{"compound": "In3GaO6", "space_group": "Ia-3", "system": "(111) surface", "method": "DFT (r2SCAN)", "γ_surf [J/m2]": 0.96}
{"compound": "GaNZr2(10-10) surface", "space_group": "P6_3/mmc", "method": "DFT (r2SCAN)", "γ_surf [J/m2]": 1.57}
{"compound": "GeSiTh3(1 0 0) surface", "space_group": "Cmmm", "method": "DFT (r2SCAN)", "γ_surf [J/m2]": 1.47}
{"compound": "ZrAs", "space_group": "Fm-3m", "system": "(100) surface", "method": "DFT (r2SCAN)", "γ_surf [J/m2]": 0.66}
{"compound": "Cd2Se3Zn(1 3 0) surface", "space_group": "Imm2", "method": "r²SCAN+rVV10", "γ_surf [J/m2]": 0.60}
{"compound": "zircon-type HfO4Si(1 0 0) surface", "method": "DFT (r2SCAN)", "γ_surf [J/m2]": 1.16}
{"compound": "MgHgSn2P4", "space_group": "I-4", "system": "(114) surface", "method": "r²SCAN+rVV10", "γ_surf [J/m2]": 0.88}
{"compound": "CsH3Li2O3(0 0 1) surface", "space_group": "P2_1/m", "method": "DFT (r2SCAN)", "γ_surf [J/m2]": 0.15}
{"compound": "Cl2LiO4Sb3(1 1 3) surface", "space_group": "Amm2", "method": "DFT (r2SCAN)", "γ_surf [J/m2]": 0.43}
{"compound": "BeCsScSe3(1 3 0) surface", "space_group": "Cmcm", "method": "DFT (r2SCAN)", "γ_surf [J/m2]": 0.24}
{"compound": "Ga2Mo(1 3 1) surface", "space_group": "Cmcm", "method": "r²SCAN+rVV10", "γ_surf [J/m2]": 2.09}
{"compound": "BrNdOs(0001) surface", "space_group": "P-3m1", "method": "r²SCAN+rVV10", "γ_surf [J/m2]": 0.11}
{"compound": "argyrodite BrLi6O5P(3 3 1) surface", "method": "DFT (r2SCAN)", "γ_surf [J/m2]": 0.70}
{"compound": "BiP2S6Tl(1 0 -1) surface", "space_group": "P2_1", "method": "r²SCAN+rVV10", "γ_surf [J/m2]": 0.25}
{"compound": "N2Pb2TiZr3(0001) surface", "space_group": "P3m1", "method": "DFT (r2SCAN)", "γ_surf [J/m2]": 1.38}
{"compound": "Ta5Ga2C3", "space_group": "R-3m", "system": "(01-18) surface", "method": "DFT (r2SCAN)", "γ_surf [J/m2]": 2.38}
{"compound": "Ca2Pb6Zn3(1 1 0) surface", "space_group": "Cmcm", "method": "DFT (r2SCAN)", "γ_surf [J/m2]": 0.51}
{"compound": "Ga2GeSe6Sn(0 0 1) surface", "space_group": "Fdd2", "method": "r²SCAN+rVV10", "remark": "may be polar", "γ_surf [J/m2]": 0.35}
{"compound": "CoHf5(0 1 0) surface", "space_group": "Cmcm", "system": "spin polarization neglected", "method": "DFT (r2SCAN)", "γ_surf [J/m2]": 1.97}
{"compound": "AlN7O2Si5Sr(0 0 1) surface", "space_group": "P1", "method": "DFT (r2SCAN)", "remark": "may be polar", "γ_surf [J/m2]": 2.37}
{"compound": "cubic Cl2Sr(2 1 1) surface", "method": "r²SCAN+rVV10", "γ_surf [J/m2]": 0.45}
{"compound": "sodalite-type Al6Ca4O13(1 1 0) surface", "method": "DFT (r2SCAN)", "γ_surf [J/m2]": 1.34}
{"compound": "In3Mn(1 1 2) surface", "space_group": "P4_2/mnm", "method": "DFT (r2SCAN)", "γ_surf [J/m2]": 0.69}
{"compound": "InSbTe3(0 0 1) surface", "space_group": "P2_1/m", "method": "r²SCAN+rVV10", "γ_surf [J/m2]": 0.16}
{"compound": "Hf2Co", "space_group": "I4/mcm", "system": "(312) surface", "method": "DFT (r2SCAN)", "γ_surf [J/m2]": 2.14}
{"compound": "Ba2O13Ti6(2 0 1) surface", "space_group": "C2/m", "method": "DFT (r2SCAN)", "γ_surf [J/m2]": 1.00}
{"compound": "In2S7Sn3(2 0 1) surface", "space_group": "P2_1/m", "method": "DFT (r2SCAN)", "remark": "may be polar", "γ_surf [J/m2]": 0.30}
{"compound": "TaFeAs", "space_group": "Pnma", "system": "(101) surface", "method": "DFT (r2SCAN)", "γ_surf [J/m2]": 1.83}
{"compound": "Ga2Y(11-22) surface", "space_group": "P6/mmm", "method": "r²SCAN+rVV10", "γ_surf [J/m2]": 1.44}
{"compound": "TiV5(-1 1 1) surface", "space_group": "P-1", "method": "DFT (r2SCAN)", "γ_surf [J/m2]": 2.48}
{"compound": "Ca2AuSi2", "space_group": "C2/m", "system": "(001) surface", "method": "DFT (r2SCAN)", "γ_surf [J/m2]": 0.91}
{"compound": "Y3Cu", "space_group": "Pnma", "system": "(011) surface", "method": "DFT (r2SCAN)", "γ_surf [J/m2]": 1.15}